DFT results

Within BEEF-vdW, CuGaSn [Fmmm] is found to have a density of states N(E) averaged over approximately E_F ± 0.2 eV of 0.396 states/eV per atom. Within r2SCAN+rVV10, NbIrCo2 [P4/mmm] (+1.6% isotropic strain within the (110) plane) is found to have a density of states N(E) averaged over approximately E_F ± 0.2 eV of 0.670 states/eV per atom, a ⟨v_F⟩ of 3.464 10⁵ m/s, a ΔE vs. the undeformed cell of 11.34 meV atom⁻¹ and an average in-plane stress (tensile positive) of 8.677 GPa.